Within DFT-PBEsol, L12 MnPd3 (Pm-3m) is found to have a density of states within about 0.4 eV of the Fermi energy of 1.083 states/eV per atom, a DOS spin polarization near E_F of 18.44 % and a largest local magnetic moment (spin contribution) of 3.926 Bohr magnetons. As measured, MnPd3 (tetragonal, I4/mmm) has an ordered moment of 4.1 μB (for Mn, 77 K).
Within DFT-PBEsol, Cd replacing Ga in Ca5PdGa2 intermetallic (Fmmm) (site fraction 1/8) is found to have a density of states within about 0.4 eV of the Fermi energy of 0.765 states/eV per atom.